Calculated properties

crystal  theory  remark  reaction energy (each species adsorbed separately) [eV]
the reaction Ir(CH2CH)(C2H4)* → Ir(CH2CH)* + C2H4* on Ir(100)  rev-vdW-DF2  this method puts whole depositions too far uphill  0.27